Zn₃Be₂S₃Te₂ (#160)
functional: HSE06
calculated smallest valence-to-conduction band gap at the same k-point: 1.472 eV
directionally averaged hole effective mass (harmonic mean): 0.337 m_0

K₃TeF (#221)
functional: HSE06
calculated smallest valence-to-conduction band gap at the same k-point: 3.286 eV

Pb₂MgSSe₂ (#164)
functional: LAK
calculated smallest valence-to-conduction band gap at the same k-point: 1.485 eV

Na₂RbCsSe₂ (#99)
functional: r2SCAN+D3(BJ)
calculated smallest valence-to-conduction band gap at the same k-point: 2.757 eV

SnRhTa (#216), under biaxial strain of +1.5% in the (001) plane
functional: PBEsol
calculated smallest valence-to-conduction band gap at the same k-point: 1.270 eV

Ga₅BP₆ (#25), at the lattice parameters of Ga₅BAs₆
functional: HISS+SOC
calculated smallest valence-to-conduction band gap at the same k-point: 2.179 eV

Zn₄BeSeTe₄ (#44), (001) biaxial strain, ε∥ = +1.5%, ε⊥ = 0
functional: HSE06
calculated smallest valence-to-conduction band gap at the same k-point: 2.258 eV

zinc-blende MgO
functional: HSE06
calculated smallest valence-to-conduction band gap at the same k-point: 5.222 eV
experiment: MgO (Fm-3m): band gap 7.7 eV (approximate)

TiSi₄C₅ (#82), under biaxial strain of +2.4% in the (001) plane
functional: revTPSS
calculated smallest valence-to-conduction band gap at the same k-point: 1.978 eV

La₂CF₂ (#164)
functional: HSE06
calculated smallest valence-to-conduction band gap at the same k-point: 1.594 eV
directionally averaged hole effective mass (harmonic mean): 2.242 m_0

AlGaIn₃As₅ (#8), external pressure of 4 GPa
functional: HSE06
calculated smallest valence-to-conduction band gap at the same k-point: 1.253 eV

Ga3Al4P6As (R3m)
functional: HSE06
calculated smallest valence-to-conduction band gap at the same k-point: 2.356 eV
directionally averaged hole effective mass (harmonic mean): 0.294 m_0

InCu₄La (#216), under biaxial strain of +1% in the (001) plane
functional: HSE06
calculated smallest valence-to-conduction band gap at the same k-point: 0.588 eV
strain energy: 1.236 meV/atom
mean in-plane normal stress in the tension-positive convention: 1.146 GPa

SnRbSb (#156)
functional: HSE06
calculated smallest valence-to-conduction band gap at the same k-point: 0.537 eV

AlInSc₂N₄ (#10)
functional: GW (G0W0@r2SCAN)
calculated smallest valence-to-conduction band gap at the same k-point: 2.741 eV

AgCuFr₂O₄ (#38), ε_[100] = +1%, uniaxial
functional: HSE06
calculated smallest valence-to-conduction band gap at the same k-point: 3.117 eV
strain energy: 1.092 meV/atom
σ_uniaxial (tensile > 0): 1.429 GPa